Computed values

Zr2CrTi2Mn [#63] by HSE (remark: doubtful: it relaxed to a cell whose proportions differ from the given one's by over 8%) -> volume per atom 17 A^3/atom
(100)-oriented Rh3GeBi2 surface [#36], 17.4 Å film by HSE -> calculated bandgap 0.0 eV
(100)-oriented Y4Al2O surface [#139], 6.8 Å film by HSE (remark: doubtful: it includes the strain energy of another functional's geometry) -> γ_surf 1.2 J m⁻²
(100)-oriented HfNbAg surface [#129], 8.5 Å film by r²SCAN+D3(BJ)-ATM+SOC -> γ_surf 2.3 J m⁻²
Ni6BSi2 [P31m], neutral Ni vacancy (12-fold site), 27-atom cell by r²SCAN+rVV10 -> electronic density of states near the Fermi level (within about 0.4 eV) 0.452 states/eV per atom
LaPd4Sn2 [#140] by r²SCAN+D3(BJ)-ATM -> E_form -0.8 eV atom⁻¹
(100)-oriented MoRu surface [#5], 3.5 Å film by vdW-DF-cx (remark: doubtful: it includes the strain energy of another functional's geometry) -> γ_surf 3.3 J m⁻²
Tl3TaS4 [I-43m], Hg substituting for Tl, 1 in 12 by GGA-PBEsol -> substitution energy E_sub 1.4 eV